Simulation summary

1. bare NiAl (110) substrate, surface Al atom (bonded to 6 Ni and 4 Al, and to Ga of the adsorbate; level with the adsorbate-free surface's top heavy atom) beside reacted GaEt3 (split into C4H10Ga (on Al and Ni) and C2H5 (on Al and Ni)), 1.08 nm⁻² coverage: r2SCAN+rVV10 (remark: other products may be lower) distance from Al to its nearest bonded Ni neighbour 2.46 Å, maximum Al–Ni bond length 2.54 Å, length of the shortest aluminum–aluminum bond 2.84 Å, largest bond length d(Al–Al) 2.94 Å, length of the Al-Ga bond to the adsorbed species 2.82 Å
2. diamond cubic silicon (Fd-3m, no. 227), pair made of Au on a lattice site and a H interstitial defect (Au_Si–Hᵢ), charge +1, spin 1/2, about C1 symmetry, nucleus: Si with 4 Si at 2.34 to 2.36 Å, 6.05 Å from the atom with the most spin: PBEsol on HSE06 geometries Voronoi spin population of the atom 0.035 electrons
3. sapphire (aluminum oxide), pair made of a F-for-O substitution and an O-site vacancy (F_O–V_O), defect charge of +1: DFT (r2SCAN) Bader partial charge q on one aluminum atom lying 1.2 Å from the defect center 1.63 e, Bader partial charge q on one aluminum atom lying 2.2 Å from the defect center 2.02 e, mean Bader charge per atom for 2 O atoms lying 2.3 Å from the defect center -1.68 e, mean Bader charge per atom for 2 Al atoms lying 2.6 Å from the defect center 2.51 e, Bader partial charge q on one oxygen atom lying 2.9 Å from the defect center -1.70 e, mean Bader charge per atom for 2 Al atoms lying 3.1 Å from the defect center 2.48 e
4. CHNH* dissociation to CNH* + H* on the NiSi(111) surface exposing both Ni and Si: harmonic transition-state theory on rev-vdW-DF2 (remark: this method missed its lab check on barriers) log10(k_f/s⁻¹) at 200 °C -1.8, log10(k_f/s⁻¹) at 300 °C 0.9, log10(k_f/s⁻¹) at 400 °C 2.8, log10 of the reverse rate constant in s⁻¹ at 300 °C, per site at unit coverages 3.0